First-principles data

RPBE run on WC-type zirconium monotelluride finished: D(E) averaged from about 0.4 eV below to about 0.4 eV above EF = 0.295 states/eV per atom
DFT (PBEsol) run on Ni4PdCoFe2 (#47), neutral nickel vacancy defect (site 1 of 3), supercell of 32 atoms finished: D(E) averaged from about 0.4 eV below to about 0.4 eV above EF = 0.844 states/eV per atom, spin polarization near the Fermi level = -55.66 %, net spin magnetic moment per cell = 41.02 Bohr magnetons, maximum atom-resolved spin moment = 2.881 Bohr magnetons
DFT (PBE) run on TiHfGe2Si2 (#22) finished: D(E) averaged from about 0.4 eV below to about 0.4 eV above EF = 0.350 states/eV per atom, shear modulus (VRH average) = 90.78 GPa, Young's modulus (Voigt–Reuss–Hill average) = 218.5 GPa
AM05 run on LiB4Ge (#47), neutral lithium-on-germanium antisite, supercell of 24 atoms finished: D(E) averaged from about 0.4 eV below to about 0.4 eV above EF = 0.251 states/eV per atom
DFT (PBEsol) run on Ni5Co4Fe3 (#6), substitutional gold impurity at the nickel site (site 5 of 5), 10% Au-doped finished: D(E) averaged from about 0.4 eV below to about 0.4 eV above EF = 0.874 states/eV per atom, spin polarization near the Fermi level = -47.66 %, net spin magnetic moment per cell = 33.98 Bohr magnetons, maximum atom-resolved spin moment = 2.713 Bohr magnetons
DFT (PBEsol) run on Ni2Co2Si7Ge (#42), substitutional indium impurity at the silicon site (site 1 of 5), 1 in every 14 substituted finished: D(E) averaged from about 0.4 eV below to about 0.4 eV above EF = 0.269 states/eV per atom
DFT (PBE) run on B2 cobalt monoaluminide (#221), substitutional nickel impurity at the cobalt site, 12.5% Ni-doped (remark: doubtful) finished: D(E) averaged from about 0.4 eV below to about 0.4 eV above EF = 0.497 states/eV per atom
DFT (PBEsol) run on NiCoSi4 (#12) finished: D(E) averaged from about 0.4 eV below to about 0.4 eV above EF = 0.181 states/eV per atom
DFT (PBEsol) run on AlY2Si2 (#12), biaxially strained by +1.5% in the (001) plane finished: D(E) averaged from about 0.4 eV below to about 0.4 eV above EF = 0.436 states/eV per atom
DFT (PBEsol) run on CoFe7 (#229) finished: D(E) averaged from about 0.4 eV below to about 0.4 eV above EF = 0.759 states/eV per atom, spin polarization near the Fermi level = 9.76 %, maximum atom-resolved spin moment = 2.461 Bohr magnetons
SCAN run on Mo2WReP4As4 (#1) finished: D(E) averaged from about 0.4 eV below to about 0.4 eV above EF = 0.230 states/eV per atom
RPBE run on Pd2Au3Sb2Si3 (P2/m) finished: D(E) averaged from about 0.4 eV below to about 0.4 eV above EF = 0.372 states/eV per atom
r2SCAN+rVV10 run on Cr2Nb2CN (#11), neutral hydrogen interstitial, supercell of 24 atoms finished: D(E) averaged from about 0.4 eV below to about 0.4 eV above EF = 0.403 states/eV per atom
rev-vdW-DF2 run on Mo2WTaS8 (#8) finished: D(E) averaged from about 0.4 eV below to about 0.4 eV above EF = 0.279 states/eV per atom
DFT (PBE) run on Ga4YLi (#187), neutral yttrium-on-gallium antisite (7-fold site), supercell of 36 atoms finished: D(E) averaged from about 0.4 eV below to about 0.4 eV above EF = 0.275 states/eV per atom
DFT-LDA run on GaInBAs3 (#156), neutral gallium-on-indium antisite, supercell of 24 atoms finished: D(E) averaged from about 0.4 eV below to about 0.4 eV above EF = 0.067 states/eV per atom